r²SCAN predicts that PdRu₄Ti₅ (No. 123) has a titanium 3d density of states at the Fermi energy per eV per titanium atom of 0.91, a ruthenium 4d density of states at the Fermi energy per eV per ruthenium atom of 0.25 and a palladium 4d density of states at the Fermi energy per eV per palladium atom of 0.67.

r²SCAN predicts that Al₃Hf₄ (No. 191) has an enthalpy of formation of -0.4 eV per atom.

r²SCAN predicts that AuPt₉Ti₂ (No. 123) has a λ_dip (reflectance) of 580 nm and a R_min at the reflectivity dip of 62 %.

r²SCAN gives indium metal (No. 229) a Bader partial charge averaged over In sites of 0.00 e.

r2SCAN+U gives FeK₂F₅ (No. 12) an average on-site plus induced spin moment μs per Fe of 5 μ_B.

HSE gives KCu2MoBr8 (P-1) a calculated lowest direct bandgap of 1.32 eV.

r²SCAN gives Mg2ZrZn (Pmmm) a zirconium electric field gradient (Vzz) of -5.27 ×10²¹ V/m², a η of the EFG at Zr of 0.93, an unsigned quadrupole coupling constant (QCC) of Zr of 22.4 MHz, a highest nuclear quadrupole resonance frequency of zirconium of 6.00 MHz, a zinc electric field gradient (Vzz) of -4.17 ×10²¹ V/m² and a η of the EFG at Zn of 0.90.

r²SCAN gives ZrSrRb₂Se₄ (No. 10) a r²SCAN energy gap without spin-orbit interaction of 1.13 eV.

HSE gives lutetium oxide bromide (No. 166) a calculated electronic band gap of 5.1 eV.

r2SCAN+rVV10 gives TbRbTe₄ (No. 125) a closest Te–Te contact distance of 2.80 Å, a dNN(Tb–Te) of 3.20 Å and a dNN(Rb–Te) of 3.74 Å.

r2SCAN+rVV10 predicts that PaHCl₂ (No. 194) has an average atomic basin volume of protactinium from Bader analysis of 19.8 Å^3, an average atomic basin volume of hydrogen from Bader analysis of 6.4 Å^3 and an average atomic basin volume of chlorine from Bader analysis of 28.4 Å^3.

r²SCAN gives PdMgBa (No. 129) an ε′(633 nm) of -5.3 and a dielectric loss factor ε″ at 633 nm wavelength of 10.

r²SCAN gives Al₂Ga₂Bi₂O₉ (No. 55) a valence-band separation Ev1 − Ev2 of 0.00 eV.

HSE gives AgTl₃K₃Br₈ (No. 12) a size of the largest magnetic moment inside any silver atomic sphere of 0.34 μ_B and a size of the largest magnetic moment inside any bromine atomic sphere of 0.14 μ_B.

r2SCAN+rVV10 predicts that PaTlKCl₆ (No. 163) has a magnetic moment of 0.1 μ_B/atom.

r²SCAN gives Ti₆PdN₄ (No. 63) an enthalpy of formation of -1.6 eV per atom.